First-principles data

Calculations on the (010) surface of WMoGeSi3 [Amm2] (9.1 Å film) with DFT-r2SCAN yield a DOS near EF (about ±0.2 eV) of 0.435 states/eV per atom.

Calculations on a (010) film of titanium monosilicide (TiSi) (about 10 Å thick, with Zr for the outermost Ti) with WC yield a DOS near EF (about ±0.2 eV) of 0.668 states/eV per atom.